Computed values

| compound | symmetry | theory | result |
|---|---|---|---|
| InK6S4 | P63mc | r2SCAN+rVV10 | interband ε2 at 3 eV 0.48; interband ε2 at 5 eV 1.6 |
| NiPS | P21/c | DFT (r2SCAN) | interband ε2 at 3 eV 11; interband ε2 at 5 eV 5.9 |
| AlPd12Sc3 | P4/mmm | DFT (r2SCAN) | interband ε2 at 3 eV 13; interband ε2 at 5 eV 7.0 |
| NbNi2Ti | P4/mmm | DFT (r2SCAN) | interband ε2 at 0.5 eV 54; interband ε2 at 0.75 eV 46; interband ε2 at 1 eV 46; interband ε2 at 1.25 eV 35; interband ε2 at 1.5 eV 26; interband ε2 at 2 eV 13 |
| TiNiGa | P63/mmc | DFT (r2SCAN) | interband ε2 at 0.5 eV 45; interband ε2 at 0.75 eV 29; interband ε2 at 1 eV 34; interband ε2 at 1.25 eV 27; interband ε2 at 1.5 eV 25; interband ε2 at 2 eV 17 |
| CaNi | R-3m | r2SCAN+rVV10 | interband ε2 at 3 eV 9.3; interband ε2 at 5 eV 2.6 |
| Nb2FeAl3 | P63/mmc | DFT (r2SCAN) | interband ε2 at 0.5 eV 64; interband ε2 at 0.75 eV 43; interband ε2 at 1 eV 37; interband ε2 at 1.25 eV 41; interband ε2 at 1.5 eV 28; interband ε2 at 2 eV 22 |
| Ni2PtSb | P4/mmm | DFT (r2SCAN) | interband ε2 at 3 eV 13; interband ε2 at 5 eV 9.7 |
| Sr2CoHfO6 | P4/mmm | r2SCAN+U | interband ε2 at 0.5 eV 5.2; interband ε2 at 0.75 eV 3.1; interband ε2 at 1 eV 1.5; interband ε2 at 1.25 eV 0.93; interband ε2 at 1.5 eV 1.9; interband ε2 at 2 eV 5.0 |
| HfMgPd3 | Cm | DFT (r2SCAN) | interband ε2 at 0.5 eV 44; interband ε2 at 0.75 eV 34; interband ε2 at 1 eV 24; interband ε2 at 1.25 eV 18; interband ε2 at 1.5 eV 15; interband ε2 at 2 eV 17 |
| Ba2NiSn6 | P-3m1 | DFT (r2SCAN) | interband ε2 at 0.5 eV 45; interband ε2 at 0.75 eV 36; interband ε2 at 1 eV 37; interband ε2 at 1.25 eV 33; interband ε2 at 1.5 eV 26; interband ε2 at 2 eV 20 |
| Al2MnRh | P4/mmm | DFT (r2SCAN) | interband ε2 at 0.5 eV 57; interband ε2 at 0.75 eV 50; interband ε2 at 1 eV 48; interband ε2 at 1.25 eV 31; interband ε2 at 1.5 eV 22; interband ε2 at 2 eV 19 |
| Ge2La2Se | R-3m | r2SCAN+rVV10 | interband ε2 at 3 eV 8.3; interband ε2 at 5 eV 11 |
| Al6Ni5 | Immm | DFT (r2SCAN) | interband ε2 at 0.5 eV 85; interband ε2 at 0.75 eV 53; interband ε2 at 1 eV 27; interband ε2 at 1.25 eV 15; interband ε2 at 1.5 eV 9.7; interband ε2 at 2 eV 8.0 |
| ScTaAg | P4/nmm | DFT (r2SCAN) | interband ε2 at 0.5 eV 45; interband ε2 at 0.75 eV 24; interband ε2 at 1 eV 19; interband ε2 at 1.25 eV 26; interband ε2 at 1.5 eV 23; interband ε2 at 2 eV 20 |
| Hf2Pd9Y | P4/mmm | DFT (r2SCAN) | interband ε2 at 0.5 eV 5.6; interband ε2 at 0.75 eV 5.8; interband ε2 at 1 eV 2.3; interband ε2 at 1.25 eV 4.6; interband ε2 at 1.5 eV 9.1; interband ε2 at 2 eV 30 |
| Ba4GaZn | P4/mmm | r2SCAN+rVV10 | interband ε2 at 0.5 eV 49; interband ε2 at 0.75 eV 31; interband ε2 at 1 eV 25; interband ε2 at 1.25 eV 20; interband ε2 at 1.5 eV 14; interband ε2 at 2 eV 11 |
| La2Pd2Se | R-3m | r2SCAN+rVV10 | interband ε2 at 0.5 eV 14; interband ε2 at 0.75 eV 20; interband ε2 at 1 eV 21; interband ε2 at 1.25 eV 17; interband ε2 at 1.5 eV 22; interband ε2 at 2 eV 11 |
| Sn3ZnZr5 | P63/mcm | DFT (r2SCAN) | interband ε2 at 0.5 eV 60; interband ε2 at 0.75 eV 25; interband ε2 at 1 eV 19; interband ε2 at 1.25 eV 21; interband ε2 at 1.5 eV 21; interband ε2 at 2 eV 17 |
| MgCu5Ga7 | Imm2 | DFT (r2SCAN) | interband ε2 at 0.5 eV 146; interband ε2 at 0.75 eV 103; interband ε2 at 1 eV 82; interband ε2 at 1.25 eV 62; interband ε2 at 1.5 eV 53; interband ε2 at 2 eV 30 |
| CoRhRuV | Pmmm | DFT (r2SCAN) | interband ε2 at 0.5 eV 91; interband ε2 at 0.75 eV 79; interband ε2 at 1 eV 69; interband ε2 at 1.25 eV 69; interband ε2 at 1.5 eV 62; interband ε2 at 2 eV 50 |
| Y8CTe3Se3 | R-3m | r2SCAN+rVV10 | interband ε2 at 0.5 eV 14; interband ε2 at 0.75 eV 28; interband ε2 at 1 eV 22; interband ε2 at 1.25 eV 18; interband ε2 at 1.5 eV 14; interband ε2 at 2 eV 8.4 |
| AgCa2Cu2 | C2/c | DFT (r2SCAN) | interband ε2 at 3 eV 4.9; interband ε2 at 5 eV 3.4 |
| Ca4IrSr | Immm | DFT (r2SCAN) | interband ε2 at 0.5 eV 73; interband ε2 at 0.75 eV 33; interband ε2 at 1 eV 18; interband ε2 at 1.25 eV 11; interband ε2 at 1.5 eV 9.0; interband ε2 at 2 eV 5.8 |